DFT results

LDA gives a 2D sheet of ordered W$_{0.5}$Mo$_{0.5}$O$_3$ (+1.5% biaxial strain in its plane) (remark: doubtful) an ionization potential of 8.40 eV.
RPBE gives a 2D sheet of Ge$_2$S$_5$SbSc (remark: doubtful) an ionization potential of 6.26 eV.
LAK predicts that a 2D sheet of ordered W$_{0.5}$Mo$_{0.5}$S$_2$ (-2% uniaxial strain along a shortest lattice vector) has an ionization potential of 6.00 eV.
HSE06@PBE gives a 2D sheet of AlAs$_2$Br$_2$Nb (remark: doubtful) an ionization potential of 5.54 eV.
HSE06 gives a 2D sheet of HfSe$_6$Ti$_2$ (on the lattice of HfZr2Se6) an ionization potential of 5.95 eV.
PBE+D3(BJ) gives a sheet of Zn2PI (on the lattice of Zn2PBr) (remark: doubtful) an ionization potential of 3.77 eV.
PBE gives a sheet of SnBiSbSe4 (remark: doubtful) an ionization potential of 5.61 eV.
HSE03 predicts that a 2D sheet of HfSeTe has an ionization potential of 4.88 eV.
r2SCAN gives a sheet of Co2Cl3Br3 (remark: doubtful) an ionization potential of 7.21 eV.
HSE06@PBE gives a 2D sheet of Sb$_2$Se$_2$Te (-1.5% biaxial strain in its plane) an ionization potential of 5.62 eV.
LDA gives a 2D sheet of SeTeW (+2.25% uniaxial strain along a shortest lattice vector, other dimensions held) (remark: doubtful) an ionization potential of 5.59 eV.
r2SCAN gives a 2D sheet of ordered W$_{0.5}$Mo$_{0.5}$Se$_2$ an ionization potential of 5.46 eV.
optB88-vdW predicts that a sheet of HfSnS4 has an ionization potential of 6.86 eV.
rSCAN gives a 2D sheet of BiSbSeTe$_2$ (remark: doubtful) an ionization potential of 5.42 eV.
PBE predicts that a 2D sheet of CrPS$_4$ has an ionization potential of 5.79 eV.
PBE0@PBE predicts that a 2D sheet of BiSbSe$_3$ (+1.2% biaxial strain in its plane) has an ionization potential of 6.17 eV.
SCAN gives a sheet of WTe2 (+3% uniaxial strain along a shortest lattice vector) an ionization potential of 4.87 eV.
HSE06@PBE predicts that a 2D sheet of InS (+6% biaxial strain in its plane) has an ionization potential of 6.55 eV.
PBEsol gives a 2D sheet of InSbTe$_3$ (+0.75% biaxial strain in its plane) (remark: doubtful) an ionization potential of 4.90 eV.
PBE predicts that a 2D sheet of ordered WSe$_{1.5}$S$_{0.5}$ (remark: doubtful) has an ionization potential of 5.08 eV.
r2SCAN predicts that a 2D sheet of Ga$_2$PSbSe$_6$ (remark: doubtful) has an ionization potential of 5.42 eV.
PBE predicts that a 2D sheet of HfSSe (-0.8% uniaxial strain along a shortest lattice vector) has an ionization potential of 5.60 eV.
PBE predicts that a 2D sheet of Al$_3$SSe$_2$ has an ionization potential of 5.92 eV.
WC gives a sheet of NiBrI (remark: doubtful) an ionization potential of 5.00 eV.